| Crystal | Symmetry | Case | Method | Remark | Result |
|---|---|---|---|---|---|
| 4H-SiC(11-20) that is otherwise covered with H | - | reaction Br* + H* → HBr(g) (recombinative desorption) at two bonded surface atoms (Si-Br and C-H), A = 1.07 nm² per surface cell | rev-vdW-DF2//r2SCAN+rVV10 | r2SCAN+rVV10 missed its lab check on barriers; the saddle may be that of another motion | ΔE‡ 3.51 eV; activation energy of the reverse reaction starting from the adsorbed products 0.06 eV; overall kinetic barrier for reaction and desorption (largest cumulative climb between any state and a later one) 3.78 eV |
| CH<sub>3</sub>NH<sub>2</sub>_ads → CH<sub>2</sub>NH<sub>2</sub>_ads + H_ads on silicon-terminated TiSi<sub>2</sub>(111) with the C54 structure | - | - | optB88-vdW//rev-vdW-DF2 | not checked against measurements | energy of reaction with all species adsorbed separately 0.25 eV |
| Sn<sub>4</sub>Sr | Cmcm | r2SCAN-relaxed structure, a < c < b | DFT-HSE06 | - | resistivity–mean free path product for transport along a, constant-λ approximation 11.6 ×10⁻¹⁶ Ω m²; (ρ₀λ)_b, constant mean free path 16.5 ×10⁻¹⁶ Ω m²; product of bulk resistivity and electron mean free path for current along c, with constant mean free path 16.8 ×10⁻¹⁶ Ω m²; resistivity-mean free path product ρλ in the constant-λ approximation (from the orientationally averaged conductivity) 14.5 ×10⁻¹⁶ Ω m² |
| HfO<sub>2</sub>/SiO<sub>2</sub> dielectric stack on the (001) surface of Si<sub>0.5</sub>Ge<sub>0.5</sub> constrained in plane to the Si lattice constant | - | model's 13 Si atoms bonded to four O in the amorphous SiO2 on the channel's lower face in a stack | PBEsol on HSE06 geometries | atoms' shifts narrowly missed their lab check; one small model of the interface; the alloy is an ordered stand-in; the frozen core made Si's shifts 12% too large in test molecules; includes this model's interface dipole | average Si 2p binding-energy shift in the initial-state approximation, referenced to the mean of the silicon atoms inside the Si<sub>0.5</sub>Ge<sub>0.5</sub> 1.42 eV; min. initial-state Si 2p CLS (vs. Si<sub>0.5</sub>Ge<sub>0.5</sub> interior average) 0.60 eV; Si 2p core-level BE shift (initial state, highest value, relative to the mean inside the Si<sub>0.5</sub>Ge<sub>0.5</sub>) 2.19 eV |
| amorphous In-Zn-O with In:Zn = 5:1 | - | In atom (bonded to 5 O and 1 H; to 5 O without the defect; 2.34 Å from the defect) at an O vacancy holding two H (charge 0; as two H on metals; the missing O was bonded to 3 In; nearest metals In at 2.0 Å, In at 2.1 Å, In at 2.3 Å, In at 2.8 Å and In at 3.3 Å) | DFT-r2SCAN | not checked against measurements; a learned potential made the glass; with the core hole its sign may differ | initial-state chemical shift of the In 1s binding energy from its mean in the defect-free film 0.02 eV; initial-state In 1s core-level shift (CLS) from the same atom's binding energy in the pristine structure -0.10 eV |
| zinc-blende Ge<sub>0.5</sub>Si<sub>0.5</sub> | - | Cr substituting for Si, ordered configuration, charge state 0, spin S = 2/2 | r2SCAN + T-matrix | not checked against measurements; leaves out scattering by the defect's spin or reorientation; the real, disordered material conducts heat much less well | resonant frequency of phonon–defect scattering 2.3 THz |
| AlIr | Pm-3m | suspended 1.53 nm diameter [110]-oriented nanowire, longitudinal transport at 300 K, one 58-atom Al<sub>29</sub>Ir<sub>29</sub> unit per period | DFT-r2SCAN | not checked against measurements; magnetic here, unlike the bulk, perhaps spuriously; functionals differ widely on its moments; its moments gain little, and may vanish with more k-points; the k-mesh may miscount a channel | ballistic conductance G<sub>b</sub> 10.2 G₀; ballistic Landauer conductance per cross-sectional area G/A 0.429 ×10¹⁵ S/m²; ballistic conductance per unit area relative to bulk 1.40; CRTA conductivity divided by the bulk value at identical τ 0.596; majority-spin ballistic conductance fraction G<sub>maj</sub>/(G<sub>maj</sub> + G<sub>min</sub>) 42 % |
| alpha-quartz silicon dioxide | P3<sub>2</sub>21 | interstitial F complexed with interstitial H, charge +1, spin 1/2, about C1 symmetry, nucleus: Si with 4 O at 1.60 to 1.63 Å, 3.06 Å from the atom with the most spin | DFT-HSE06 | HSE06, which gave the structure, may spread the hole too far; the isotropic part lacks core polarization | ²⁹Si principal hyperfine coupling constant (smallest in magnitude) 0.44 MHz; ²⁹Si A-tensor principal component of second-largest magnitude 2.36 MHz; largest-magnitude principal value of the ²⁹Si hyperfine tensor 2.57 MHz |
| adsorbate-free monoclinic HfO<sub>2</sub>(001) surface | - | ordered monolayer of the thiol C10H5F17S (R-SH → RS* + H*, R = 1H,1H,2H,2H-perfluorodecyl, H* on a surface anion) | BEEF-vdW on rev-vdW-DF2 geometries | not checked against measurements; a small difference, which magnifies errors | ΔE<sub>rxn</sub> per additional molecule for a coverage change from 1.90 to 2.53 nm⁻² (exothermic if negative) -1.9 eV; ΔE<sub>rxn</sub> per additional molecule for a coverage change from 2.53 to 3.79 nm⁻² (exothermic if negative) -1.5 eV |
| amorphous In-Ga-O with In:Ga = 1:5 | - | H atom (neighbours Ga at 1.96 Å (which has 4 O); nearest O at 2.62 and 2.63 Å; H at 0.884 Å) at an O vacancy holding two H (charge +1; as H2; the missing O was bonded to 3 Ga; nearest metals Ga at 2.2 Å, Ga at 2.2 Å, Ga at 2.5 Å, In at 3.5 Å and Ga at 3.7 Å) | DFT-r2SCAN | a learned potential made the glass; it may ionize in a larger cell; this form is never the stable one in HSE06 | s-channel spin population in the atom's projector augmented-wave sphere 0.040 electrons |
| amorphous In-Ga-Zn oxide (In:Ga:Zn = 1:1:4) | - | Zn atom (bonded to 5 O; 2.88 Å from the defect) at interstitial H (charge +1; as a hydroxyl; nearest metals Zn at 2.5 Å, In at 2.6 Å, Ga at 2.7 Å, In at 2.8 Å and Zn at 2.9 Å) | HSE06 on r2SCAN geometries | such values missed their lab check; a learned potential made the glass | zinc-67 quadrupolar coupling C_Q 12.2 MHz |
| CH<sub>2</sub>* on Al/Ni-terminated NiAl(110) precovered with 8.5 CH<sub>3</sub>/nm² | - | in-plane cell area 0.94 nm² | rev-vdW-DF2 | the layer rearranges into a higher form than its reference, and a lower one may exist | shortest C–Al bond length between adsorbate and surface 1.99 Å; shortest C–Ni bond length between adsorbate and surface 2.02 Å; d<sub>max</sub>(C-H) within the adsorbate 1.13 Å |
| gas-phase reaction ZnBr → Zn + Br | - | - | PBE0-D3(BJ) | - | Zn-Br internuclear distance to the outgoing ligand in the undissociated reactant 2.284 Å; summed Wiberg-Mayer bond order to the departing ligand 0.55; relaxed stretching force constant of the bond being broken 157 N/m; atoms-in-molecules (AIM) charge on the leaving ligand in the reactant -0.52 e; bond snapping energy (electronic, unrelaxed fragments) 186 kJ/mol |
| AlMe2Cl adsorbed on bare diamond(100), with symmetric dimers (2×1) | - | coverage 0.99 per nm², reacted: split into AlCH2Cl (on C), CH3 (on C) and H (on C), 1 Al-C and 1 C-H bonds opened | r2SCAN+rVV10 | this method missed its lab check; counts from the monomer, though the vapour can be largely dimers; other products may be lower | reactive chemisorption energy, gas-phase reference (negative = exothermic) -6.85 eV |
| diffusion of subsurface H toward the Al-terminated θ-CuAl<sub>2</sub>(001) surface | - | 9.6 H/nm² adlayer (7 per cell), initial state: weakest-bound atom at its most stable site up to 2.15 Å deep, final state: at its most stable surface site, others adsorbed throughout | r2SCAN+rVV10 on rescaled rev-vdW-DF2 geometries | not checked against measurements; the saddle leads to a state with another adatom moved | overall electronic energy barrier (w/o ZPVE) 0.48 eV |
| hexagonal WS<sub>2</sub> (2H, P63/mmc) with 6.25% As occupancy of the S site (2.3×10²¹ As atoms/cm³) | - | bulk layered material, ordered neutral dopants, lattice constants fixed at pristine r2SCAN+rVV10 values, SOC neglected | r2SCAN on r2SCAN+rVV10 geometries | the same calculation in HSE06 missed its lab check | calculated energy gap change due to doping, between the band edges of host character -0.151 eV |
| gaseous InMe2(StBu) | - | name: (tert-butanethiolato)dimethylindium | B2GP-PLYP-D3(BJ)//ωB97X-D3(BJ) | not checked against measurements | first vertical ionization energy 8.35 eV; ionization energy (adiabatic) 7.78 eV; adiabatic electron affinity EA_ad 0.53 eV; anion VDE 1.37 eV |
| monoclinic zirconium oxide | - | Pb substituting for Zr | DFT-r2SCAN | - | Bader charge of the Pb atom in charge state 0 2.23 e; Bader charge of the Pb atom in charge state -2 1.43 e |
| CaF2 | Fm-3m | interstitial F next to interstitial H, charge 0 | DFT-r2SCAN | - | average Bader charge of 3 Ca atoms 2.9 Å from the defect center 1.70 e |
| amorphous Al2O3 with 7.2 OH per nm² | - | SiH3Cl adsorbed, 1.11 nm² cell | rev-vdW-DF2//r2SCAN+rVV10 | not checked against measurements; includes a surface proton's move; one patch of a glass that a learned potential made; the slab has a lower form | adsorption energy of the intact molecule, negative when bound -0.91 eV |
| clean (001)-oriented slab of monoclinic WO<sub>3</sub> | - | etch step NF3(g) → 2 F (each on 1 W) + NF (on 1 O) (NF3 breaking its N-F bond), surface area of 1.08 nm² per cell | RPBE//r2SCAN+rVV10 | not checked against measurements | adsorption energy E<sub>ads</sub> prior to reaction, with negative values for exothermic adsorption 0.33 eV; ΔE from the separated reactants to the product -0.80 eV |
| bare TiN(100) | - | reaction Mo(NMe2)4 → C8H23MoN4* + H* (by C-H scission, on the surface's metal atoms; Mo(NMe2)4 = tetrakis(dimethylamido)molybdenum) at a full inhibitor layer of butanethiol (bound by BuSH → C4H9S* + ½ H2; 5.6 per nm²), less one molecule per cell,, 1.78 nm² cell | r2SCAN+rVV10 | not checked against measurements; from a constrained structure, not a true saddle; the inhibitors move aside, over an unknown barrier; the reference layer relaxed to a lower form | transition-state energy relative to the separated reactants 3.17 eV; shift of the transition-state energy by the inhibitor, inhibited less uninhibited surface, each at its best site 6.13 eV |
| wurtzite GaN with Ca on 33.3% of the cation sites and Ta on 16.7% of the cation sites | - | stress-free, one quasi-random Ga24Ca16Ta8N48 cell | DFT-r2SCAN | not checked against measurements; functionals disagree widely | piezoelectric coupling coefficient k<sub>t</sub>^2 3.9 % |
| pair of neutral K and Rb atoms in vacuum | - | lowest-energy electronic state found | scalar-relativistic r2SCAN | - | excitation energy from the lowest to the next electron configuration found at 2.2 Å 0.99 eV; excitation energy from the lowest to the next electron configuration found at 2.4 Å 0.86 eV; excitation energy from the lowest to the next electron configuration found at 2.6 Å 0.78 eV; excitation energy from the lowest to the next electron configuration found at 2.8 Å 0.74 eV; excitation energy from the lowest to the next electron configuration found at 3 Å 0.70 eV; excitation energy from the lowest to the next electron configuration found at 3.25 Å 0.67 eV |